Simulation summary

Compound; Case; Method; Effective coordination number of hafnium; Mean bond length around Hf [Å]; Effective coordination number of oxygen; Mean bond length around O [Å]
monoclinic (P21/c) HfO2; clamped to the polar phase's (111) plane at +3% biaxial strain, in its own lowest orientation; r²SCAN+rVV10; 6.7; 2.129; 3.4; 2.127